Simulation summary

[r2SCAN+rVV10] BaZn3Al2 (P6/mmm): average volume per atom = 20 Å3/atom
[r²SCAN] ScTi2Cu4 (No. 139): G = 57 GPa, modulus of elasticity in tension = 149 GPa
[r²SCAN] Ti2CN (No. 166): relative spread of the superconducting gap over the Fermi surface (r2SCAN, with any SOC correction) = 56 %, intrinsic London penetration depth from r²SCAN, with any correction for spin-orbit coupling = 38 nm, clean-limit coherence length (r2SCAN, with any SOC correction) = 320 nm, λ × mean-squared phonon energy from r2SCAN (SOC correction included, if any) = 1208 meV², ω_log = 42.9 meV
[r²SCAN] HfMoAl (No. 38): width of the hyperbolic energy window = 0.00 eV, C* = 3, L* value = 80.8, colour coordinate a* = 1, b* = 2, lowest of the three principal plasma energies = 2.28 eV